Computed values

1. lithium mercury molybdenum oxide LiHgMoO₄ (space group P-1): DFT-r2SCAN Bader charge on O -1.07 e
2. lithium palladium oxide Li₂Pd₃O₇ (space group P-3c1): DFT-r2SCAN Bader charge on O -0.89 e
3. phenakite-type Li₂MoO₄: DFT-r2SCAN Bader charge on O -1.14 e
4. lithium palladium platinum oxide Li₄PdPt₂O₈ (space group C2/m): DFT-r2SCAN Bader charge on O -1.03 e